Calculated properties

Compound	Case	Functional	Remark	Energy of incorporation, negative when favorable [eV]
clean silicon (001) surface with a 2×1 reconstruction	reaction As (adatom) + Si (top layer) → As (top layer) + Si (adatom) (incorporation of an adatom), surface supercell of 2.36 nm²	rev-vdW-DF2//r2SCAN+rVV10	not checked against measurements	-0.35